First-principles data

With transition-state theory on r²SCAN-D4//PBE0-D3(BJ), we obtain for the gas-phase reaction La(OtBu)3 + NH3 → La(NH2)(OtBu)2 + tBuOH (remark: not checked against measurements; the saddle lies below the separated products; the reactants first form a complex; the barrier from the reactants' complex may be much higher) a log10 of the effective first-order rate constant in s⁻¹ for 100 Pa of coreactant at 200 °C of -1.0, a log10 of the effective first-order rate constant in s⁻¹ for 100 Pa of coreactant at 300 °C of 0.9 and a log10 of the effective first-order rate constant in s⁻¹ for 100 Pa of coreactant at 400 °C of 2.2.

Calculations on cadmium-doped wurtzite ZnS (8.33% of cation sites) (fully relaxed, one Zn44Cd4S48 SQS, uniform switching through the layered hexagonal (P6_3/mmc) structure) with r²SCAN+rVV10 (remark: not checked against measurements) yield an energy barrier to polarisation reversal, ΔEb of 333.6 meV per formula unit, an E_reversed − E_initial (dopants fixed in place) of 0.0 meV per formula unit and a spontaneous polarisation along c, taken as half the switched charge of 63.1 μC/cm².

With HSE06 on r²SCAN geometries, we obtain for an In atom (with a share of the trapped electrons; neighbours O at 2.13, 2.14, 2.19 and 2.24 Å; nearest metal In at 2.78 Å; 2.05 Å from the defect) at an O vacancy (charge 0; the missing O was bonded to 3 In and 1 Ga; nearest metals In at 1.9 Å, In at 2.1 Å, In at 2.3 Å, Ga at 2.9 Å and Zn at 3.3 Å) in amorphous 3:1:2 indium-gallium-zinc oxide (remark: such values missed their lab check, which had only other elements; a learned potential made the glass) a quadrupole coupling constant C_Q of ¹¹⁵In of -175 MHz and an asymmetry parameter η of the electric field gradient tensor of 0.52.

With ωB97M-V/SMD//B3LYP-D4 with 12 explicit outer waters, we obtain for the acid–base equilibrium [Co(C2H7O7P2)(H2O)4]²⁺ ⇌ H⁺ + [Co(C2H6O7P2)(H2O)4]⁺ in aqueous medium (ligand, in any protonation state: 1-hydroxyethane-1,1-diphosphonate) (remark: this method missed its lab check; the method's mean absolute error on like measurements is 1.6 log units; a species may have a lower form) an acid dissociation constant (pKa) at 25 °C of -0.4 and a standard reaction Gibbs energy at 25 °C of -2.5 kJ/mol.

Calculations on Cr at an interstitial site in zinc-blende GaAs (q = +1, 2S = 5, no scattering by free electrons or holes) with HSE06 (partly with r²SCAN force constants) + T-matrix and Boltzmann transport (remark: the same calculation in r2SCAN missed its lab check on dopants that give free carriers; the defect's scattering is probably a little low; leaves out scattering by the defect's spin or reorientation) yield a lattice thermal conductivity κL (300 K, 1e17 defects/cm³) of 46.1 W m-1 K-1, a lattice component of the thermal conductivity at room temperature with 1 × 10¹⁸ defects per cm³ of 45.8 W m-1 K-1, a κ_lat(300 K) at a defect concentration of 1×10¹⁹ cm⁻³ of 42.5 W m-1 K-1, a phonon thermal conductivity at room temperature and a defect density of 1 × 10²⁰ cm⁻³ of 28.7 W m-1 K-1 and a 300 K lattice thermal conductivity at a defect density of 1E21 cm-3 of 12.5 W m-1 K-1.

With r²SCAN, we obtain for an additional gallium atom in the amorphous Ta2O5 matrix (charge state q = +3, lowest-energy site per supercell, averaged over supercells) (remark: this method missed its lab check; a learned potential made the glass) a nearest-neighbor distance of Ga of 1.82 Å.

With PBEsol ΔSCF on r²SCAN+rVV10 geometries, we obtain for a Ga atom (in Cl2Ga; bonded to 2 Cl, and to 2 Ir of the surface) of reacted GaCl3 (split into Cl2Ga (on Ir) and Cl (on Ir)) on O-covered Ir(111) (0.25 ML, fcc sites, 2×2) (adsorbed at an areal density of 0.98/nm²) (remark: its lab check passed, but had no case like this; its calibration, in a metal, may not carry over; other products may be lower) a Ga 2p3/2 core-level binding energy relative to EF (calibrated against one experimental peak) of 1116.70 eV.

Calculations on the etch step CCl4(g) → CCl3 (on 1 Si) + Cl (on 1 Si) (CCl4 breaking its C-Cl bond) on clean Si(111) (2×2) surface with adatoms and rest atoms (1.54 nm² surface cell) with rev-vdW-DF2//r²SCAN+rVV10 (remark: not checked against measurements) yield an E(TS) − E(adsorbed state) of 0.15 eV, an energy of the TS referenced to the separated reactants of -0.45 eV, an activation energy of the reverse reaction of 2.96 eV and an effective activation energy Ea,eff (largest uphill climb from any state to a later one) of 0.15 eV.

With GGA-PBEsol, we obtain for the Nb_n cluster (n = 3) adsorbed on a 1T-phase PtSe2 monolayer (lowest-energy structure found, unreacted with the surface) (remark: the same calculation in r2SCAN+rVV10 missed its lab check; rests on an intact structure that is metastable against reacting with the surface; the program warned about an electronic state) an energy released per atom on forming the adsorbed cluster from free gas-phase atoms (positive if exothermic) of 5.30 eV.

Calculations on dicobalt hexacarbonyl tert-butylacetylene adsorbed on hydroxylated β-Ga2O3(010), with 5.8 terminal OH and 5.8 bridging OH per nm² (adsorbed as the whole molecule, 0.73 per square nanometre) with r²SCAN+rVV10 yield a net Bader charge of the adsorbate of -0.02 e and a vacuum level shift ΔE_vac due to adsorption of 0.01 eV.

Calculations on adsorbed CH2CCHNH2 → adsorbed CH2CCHNH + adsorbed H on θ-CuAl2(101) with Al/Cu termination with RPBE//rev-vdW-DF2 (remark: not checked against measurements) yield a reaction energy with each species adsorbed separately of -0.39 eV.

With B2GP-PLYP-D3(BJ)//ωB97X-D3(BJ), we obtain for gaseous MgCp(iPr) (name: (cyclopentadienyl)(isopropyl)magnesium) (remark: not checked against measurements) a vertical ionisation energy (VIE) of 7.98 eV and an adiabatic ionisation potential (AIP) of 7.23 eV.

Calculations on an extra Ar atom in amorphous Ti35Al15N50 (mean over cells, at the most stable site) with r²SCAN (remark: a most stable site has a host atom moved to another place, and a lower one may have been missed; a learned potential made the glass) yield a minimum Ar–host separation of 2.60 Å and a CN of Ar of 10.7.

With transition-state theory with Eckart tunneling on PBE0-D3(BJ)//ωB97X-D3(BJ), we obtain for the gas-phase protolysis Mo(CH2CHCH2)Cp(CO)2 + (CH3)2NNH2 → Mo(CH3N(CH3)NH)Cp(CO)2 + CH3CHCH2 (remark: the same calculation in ωB97M-V missed its lab check on rates) a log10 of the high-pressure-limit rate constant (cm³ molecule⁻¹ s⁻¹) at 100 °C of -30.3, a log10 of the high-pressure-limit rate constant (cm³ molecule⁻¹ s⁻¹) at 200 °C of -27.3, a log10 of the high-pressure-limit rate constant (cm³ molecule⁻¹ s⁻¹) at 300 °C of -25.2 and a log10 of the high-pressure-limit rate constant (cm³ molecule⁻¹ s⁻¹) at 400 °C of -23.7.

With RPBE ΔSCF on r²SCAN+rVV10 geometries, we obtain for an N atom (bonded to 2 C and Zr) of intact adsorbed ZrCp(NMe2)3 on bare Pnma-NiSi(010) (shortest cell edge along b) (adsorbed at an areal density of 0.44/nm²) (remark: its lab check passed, but had no case like this; the thin slab distorts; the surface is metastable, as it has a lower form; partly dissociated, with a bond stretched by over 18%) a N 1s core-level binding energy relative to EF (calibrated against one experimental peak) of 398.04 eV.

Calculations on cadmium-doped Si3Ge (P-4m2) containing 7.5×10²⁰ cm⁻³ of substitutional Cd_Ge (6.25% of that sublattice) (alloy with chemical order, periodic uncharged dopants, r2SCAN-optimized lattice of the undoped material, site-symmetry group -42m) with r²SCAN (remark: not checked against measurements) yield a mean Cd nearest-neighbour bond length of 2.516 Å, a Cd off-center displacement of 0.00 Å and an average first-nearest-neighbor (1NN) distance at the host site prior to substitution of 2.396 Å.

Calculations on Si-Ge bond breaking by OH⁻(aq) in SiGe modeled as a Si(GeH3)(OH)2-GeH3 cluster (+1 explicit H2O, [etchant] = 1 M, associative route) with ωB97M-V/C-PCM//B3LYP-D4 (remark: this method missed its lab check; the change with temperature is unreliable; with so few waters the barrier may be far off; ωB97M-V's barriers for Ge and SiGe are far above those from measured etch rates) yield a log10 of the Eyring rate constant per bond (s⁻¹) at 80 °C and 1 M etchant of 5.2.

With r²SCAN+rVV10, we obtain for CH4 on amorphous Ta2O5 with 4.7 OH/nm² (adsorbed as the whole molecule, 0.79 per square nanometre) (remark: one small patch, and a learned potential made the glass; the surface is metastable, as it has a lower form) a shortest adsorbate-surface H(ads)···Ta(surf) contact (non-bonded) of 3.13 Å and a largest C-H bond length change upon adsorption of 0.004 Å.

With PBEsol on rescaled r²SCAN geometries, we obtain for one additional Cl atom incorporated in an amorphous Ta75Si25 matrix (in a single cell, at the most stable site, nearest Ta atoms at 2.39, 2.44, 2.51, 2.51, 2.60, 2.80 Å, bare DFT energy without ZPE) (remark: not checked against measurements; a most stable site has a host atom moved to another place, and a lower one may have been missed; a learned potential made the glass) a solution energy Es per dissolved atom at the energetically preferred site, from Cl2 gas of 0.84 eV.

With r²SCAN, we obtain for an O atom (bonded to 3 In; 3.97 Å from the defect) at interstitial H (charge +1; as a hydroxyl; nearest metals In at 2.5 Å, In at 2.6 Å, In at 2.6 Å, In at 2.8 Å and In at 3.1 Å) in amorphous 10:1:1 indium-gallium-zinc oxide (remark: not checked against measurements; a learned potential made the glass; includes a lasting rearrangement of the glass; without the cell's charged background, about 0.2 eV higher per unit of positive charge; with the core hole its sign may differ) an initial-state O 1s core-level shift (CLS) from the mean O binding energy in the defect-free film of -0.52 eV and an initial-state contribution to the O 1s binding energy shift, referenced to the same atom with no defect present of -0.21 eV.

With PBE0-D3(BJ)//ωB97X-D3(BJ), we obtain for the gas-phase protolysis WHCp2(OH) + H2O → WCp2(OH)2 + H2 (remark: the same calculation in ωB97M-V missed its lab check on transition metals' reaction enthalpies) a ΔH_rxn at 298 K of 11.5 kJ/mol.

With r²SCAN-D4//ωB97X-D3(BJ), we obtain for the post-reactive complex for YCl3 + SiH2I2 → YCl2I + SiH2ClI (ligand exchange, gas phase) (singlet spin state) (remark: not checked against measurements) a relative enthalpy at 298 K (vs. separated reactants) of -65.8 kJ/mol.

Calculations on vanadium (V, which isn't a vacancy) on Al's site in Al8SbAs7 (F-43m) (an ordered alloy, on the 16e site with 3 As + 1 Sb neighbours at a mean 2.49 Å) with r²SCAN yield a Bader charge of the V atom in charge state +1 of 1.21 e and a Bader charge of the V atom in charge state 0 of 1.18 e.

Calculations on vacancy-mediated Ca diffusion in NbAl3 (I4/mmm) (Al-site substitutional–vacancy pair, vacancy also on the Al site) with optB86b-vdW on r²SCAN geometries (remark: not checked against measurements; activation energies built on it missed their lab check) yield a migration energy in the (001) plane of 1.33 eV, an upper bound on the 3D migration barrier of 1.92 eV and a peak energy of the highest impurity–vacancy exchange step, measured from the most strongly bound impurity–vacancy pair of 1.33 eV.

Calculations on an antipolar Pbca Hf0.5Zr0.5O2 (211) slab in vacuum (5 cation layers) (cations ordered in alternating Hf and Zr planes, 3 HF added to each face of the 90 Å² surface cell, Miller indices for a 10.0 × 5.2 × 5.1 Å cell) with PBEsol on r²SCAN+rVV10 geometries (remark: not checked against measurements) yield a surface energy per unit area (mean of both faces, relative to the crystal and free HF at 0 K) of 0.2 J/m2, an E_form from bulk monoclinic P21/c and free molecular HF at 0 K of 105.2 meV per cation, a relative energy of the parent bulk polymorph, referenced to bulk monoclinic P21/c of 40.9 meV per cation and a total-energy change on adsorption per HF added to the pristine slab (negative if stabilizing) of -1.906 eV.

Calculations on ruthenium atoms randomly occupying aluminum lattice sites in Ru2Al3 (I4/mmm) (6.0 per 100 lattice sites, i.e. 10% of the Al sublattice, ferromagnetic initialization, static lattice, directionally averaged, two-current model) with PBEsol + Kubo-Greenwood (remark: over 15% unsure, as the sampled cells differ; spin mixing could raise it; some moments ended antiparallel, which may not be the lowest order) yield a residual electrical resistivity of 182 μΩ·cm and a specific residual resistivity of the defects ρ0/c of 30 μΩ cm per % of sites.

Calculations on an ordered monolayer of the aminosilane C6H17NSi (O-H* + R-SiMe2(NMe2) → O-SiMe2R* + HNMe2, R = ethyl) on 4H-SiC(0001) slab whose top Si atoms each carry one OH (2.44 molecules/nm², 1 per cell) with r²SCAN+rVV10 on rev-vdW-DF2 geometries (remark: this kind of calculation missed its lab check; on the hexagonally stacked one of this polytype's two terraces; such changes were mostly too negative; the uncoated slab has two close forms, which differ in work function) yield a work function shift relative to the uncoated surface, from the vacuum potential step in the absence of band bending of -0.15 eV.

With HSE06 on r²SCAN geometries, we obtain for an In atom (bonded to 5 O at 2.06 to 2.15 Å) in amorphous In-Zn oxide (In:Zn = 2:1) (defect-free, quenched sample 7) (remark: such values missed their lab check, which had only other elements; a learned potential made the glass) a quadrupole coupling constant C_Q of ¹¹⁵In of 221 MHz.

With ωB97M-V//r²SCAN+rVV10, we obtain for the ligand transfer F* + Hhfac → hfac* + HF, which hands hfac to the added Hf atom (originally bonded to 6 F) on HfF4(100) with one added HfF4 unit (1.52 nm² surface cell) (remark: not checked against measurements; the product has a lower form) a ΔE from the most strongly bound state found to the isolated products of 1.19 eV.

With rev-vdW-DF2//r²SCAN+rVV10, we obtain for the reaction O-H* + Zr(NMe2)4 → O-Zr(NMe2)3* + HNMe2 (first ligand exchange) on hydroxylated anatase TiO2(001), with 4.7 terminal OH per nm² (1.28 nm² cell) (remark: not checked against measurements) a reaction energy for the lowest-energy site found, between separated reactants and separated products of -1.54 eV.

Calculations on the reaction NbH3Cp2(g) + 2 SiHCl3(g) + 3/2 H2(g) → NbSi2(s) + 2 CpH(g) + 6 HCl(g) with ωB97M-V with measured sublimation enthalpies and rev-vdW-DF2's formation energy of the solid (remark: this method missed its lab check) yield a 298 K reaction enthalpy of 3.71 eV.

Calculations on a defect pair of Sc replacing Al and Si replacing Al in wurtzite AlN (P6_3mc) (charge +1, atom: N with 1 Si at 1.75 Å, 2 Al at 1.91 to 1.93 Å and 1 Sc at 2.09 Å, 1.7 Å from the defect) with PBEsol ΔSCF on r²SCAN geometries (remark: such values missed their lab check) yield a N 1s core-level shift relative to the perfect crystal of 0.81 eV.